## BeAu2Br4 (I-42m)
PBEsol+D3(BJ) results
hole effective mass (harmonic mean over directions): 0.668 m₀